| compound | case | method | remark | infrared intensity (per cell, field normal to the surface) [km/mol] |
|---|---|---|---|---|
| alpha-cristobalite SiO2 (101) surface carrying 4.9 × 10¹⁴ single silanols/cm² | band of the O-H stretch of hydrogen-bonded OH bonded to Si (one mode per cell) at the reacting site after the step O-Ru(C5H5)* + H2O → O-Ru(OH)* + CpH (earlier: RuCp2 binds at O-H and loses Cp as CpH), A_cell = 1.6 nm² | r²SCAN+rVV10 | not checked against measurements; the product may have lower forms | 73 |